Calculated properties

[DFT-LDA] CdHg2Te3 (space group Cmc21): volume = 33.6 Å³ per atom
[r2SCAN meta-GGA] ZrRuAuZn (space group I-4m2): resistivity at 300 K = 15.0 μΩ cm
[HSE06 hybrid DFT] Ti6O (space group P-31m), +3.6% uniaxial strain along [0001]: calculated band gap = 0.00 eV
[PET-OMat-S (machine-learned potential)] RhBiSe (space group P213), at 10 GPa: volume = 20.0 Å³ per atom